Computed values

Ir (Fm-3m, #225), Ca impurity by RPBE on r2SCAN geometries (remark: the same calculation in r2SCAN missed its lab check on differences between solutes) -> activation energy for vacancy-mediated diffusion at equilibrium, referenced to the most stable site 3.43 eV